Task: estimate the HSE06 result for the Zr3N2 (11-20) surface [R3m] (9.6 Å thick).
Answer: electronic density of states near the Fermi level (within about 0.2 eV) 0.452 states/eV per atom

Q: What does GGA-PBEsol give for Ta5W2VC8 [Cm]?
A: The electronic density of states near the Fermi level (within about 0.4 eV) is 0.368 states/eV per atom.

Q: What does GGA-PBEsol give for neutral antisite Pd on the Co sublattice (Pd_Co) in V6CoPd [Pm-3] (relative to the pure elements, supercell of 32 atoms)?
A: The formation enthalpy is 0.1 eV.

Task: estimate the r2SCAN+rVV10 result for Ge on the Ga site (Ge_Ga) in FeCo5Ga2 [I4/mmm] (1 out of 8) (remark: doubtful: it includes the strain energy of another functional's geometry).
Answer: substitution energy 0.4 eV

Q: What does r²SCAN give for V3Te [Pm-3n]?
A: The VRH Poisson's ratio is 0.265, the isotropic aggregate VP is 6.453 km/s, the transverse elastic wave velocity in the polycrystal is 3.648 km/s and the elastic-constant Debye temperature TD is 494.3 K.

Task: estimate the GGA-PBEsol result for Pb on the Au site (Pb_Au) in TiAu4 [C2/m] (1 out of 24).
Answer: substitution energy 2.0 eV

Task: estimate the HSE06+D3(BJ) result for Bi on the Sn site (Bi_Sn) (site 3 of 3) in NbSn3S7Se [P3m1] (1 out of 9).
Answer: substitution energy 1.8 eV

Q: What does GGA-PBEsol give for Li on the Zn site (Li_Zn) (next to 4 Co and 8 Zn) in MnCoZn2 [P4mm] (1 out of 16) (remark: doubtful: it relaxed to a cell whose proportions differ from the given one's by over 8%)?
A: The electronic density of states near the Fermi level (within about 0.4 eV) is 0.583 states/eV per atom, the spin polarization near the Fermi level is 0.85 %, the total spin moment per cell is 0.105 μB and the maximum spin magnetic moment on a single atom is 1.898 μB.